Calculated properties

PET-MAD-S 1.6 (machine-learned potential) predicts that C2 Hf2 N1 Ta1 [#44] has a volume of 12 Å³ per atom. evGW0@r²SCAN gives Al8 As1 N7 [#42] a calculated band gap of 2.2 eV. SOGGA predicts that Al2 Co1 Cu1 Ru2 Ti2 [#115] (P-4m2 configuration, 100% heteroatomic pairs) has a calculated band gap of 0.0 eV. GGA-PBEsol predicts that BaSrB2F10 [Imm2] has a calculated band gap of 7.1 eV.